Computed values

Compound	Space group	System	Theory	Electron affinity [eV]	measured
Si(001)	C2/m, #12	H-capped slab of thickness 7.9 Å	PBEsol	4.02	-
SiC(10-10)	P6₃/mmc, #194	5.0 Å thick film	PBEsol	5.83	SiC (6H, P63mc): electron affinity 3.7 eV (300 K)